Calculated properties

| compound | space group | theory | remark | average electron effective mass [m_0] |
|---|---|---|---|---|
| ordered Zn0.75Cd0.25S0.25Se0.25Te0.5 | Cm | r²SCAN | - | 0.13 |
| lutetium orthoniobate | Cmc21 | PBEsol | - | 1.49 |
| B4NAs2Bi | I-4 | PBEsol | - | 0.29 |
| InBiSb2Se6 | R3m | r2SCAN+D4 | - | 0.16 |
| MnMg2I6 | C2/m | rVV10 | doubtful | 1.52 |
| ZnLiKTe2 | P3m1 | mBJ+SOC | - | 0.23 |
| Ca3BSbO3 | P63/mmc | r²SCAN | - | 0.71 |
| Pb3GeS4 | Amm2 | r²SCAN | - | 0.26 |
| zinc molybdenum oxide | C2/c | r2SCAN+D3(BJ) | - | 1.81 |
| ordered Sc0.6In0.2Al0.2N | R3m | r²SCAN | - | 0.50 |
| ordered Ba2Sn0.5Si0.5Se4 | Pm | r2SCAN+rVV10 | - | 0.46 |
| OsAsSb | Pmn21 | PBEsol | - | 0.71 |
| TiAg4Te4 | I-42m | HSE06 | - | 0.86 |
| TaCs3Te2Po2 | Fmm2 | mBEEF | - | 0.95 |
| Ca2AsN3 | Cmc21 | rMGGAC | - | 0.89 |
| MnVCs2F6 | Fm-3m | HLE16 | doubtful | 3.09 |
| RhIn2Cu3O6 | C2/m | WC | - | 0.55 |
| ordered Sb2S0.5Se0.5Te2 | Pm | LAK | - | 0.13 |
| InGaAl2Sb4 | Cm | r²SCAN | - | 0.08 |
| SrCsAs | P4/nmm | r²SCAN | - | 0.25 |
| CsK2Co3Se6 | C2/m | PBEsol+U | doubtful | 0.36 |
| Mg2CdZnTeSe3 | Pmm2 | HSE06 | - | 0.16 |
| HfKF5 | Immm | r2SCAN+D3(BJ)-ATM | doubtful | 2.54 |
| ScSiTe3 | P-31m | r2SCAN+D3(BJ) | - | 0.52 |
| ordered GaTe0.25S0.75 | P3m1 | r2SCAN+D3(BJ) | - | 0.21 |
| InBaLiSb2 | I-4m2 | MGGAC | doubtful | 0.28 |
| ordered In0.4Ga0.6P0.2As0.8 | R3m | HSE06 | - | 0.05 |
| magnesium germanium nitride | P63/mmc | PBEsol+SOC | - | 0.18 |
| Cd6Zn2Se5Te3 | P3m1 | r²SCAN | - | 0.10 |
| Na2LaSbTe4 | P2/m | r²SCAN | doubtful | 0.25 |
| ZrGeO4 | I41/amd | r2SCAN+D3(BJ) | - | 0.67 |
| PdSrF6 | Fm-3m | r²SCAN | doubtful | 1.76 |